Formula, Space group, Case, Theory, ⁶⁹Ga quadrupole coupling constant [MHz], Atomic spin population (Voronoi partitioning) [electrons]
wurtzite GaN, P63mc, "Al on Ga's site next to Be on Ga's site, charge 0, spin 1/2, about Cs symmetry, nucleus: Ga with 4 N at 1.94 to 1.95 Å, 4.39 Å from the atom with the most spin, mean of 2 alike", PBEsol on HSE06 geometries, 2.23, 0.001